Simulation summary

Within LAK on r2SCAN geometries, an In atom (bonded to 5 O; 3.22 Å from the defect) at an O vacancy holding two H (charge 0; as two H on metals; the missing O was bonded to 1 Ga and 3 Zn; nearest metals Zn at 1.7 Å, Zn at 1.9 Å, Zn at 2.5 Å, Ga at 3.1 Å and In at 3.4 Å) in amorphous InGaZnO4 (remark: such values missed their lab check, which had only other elements; a learned potential made the glass) is found to have a ¹¹⁵In NQCC (C_Q) of -186 MHz.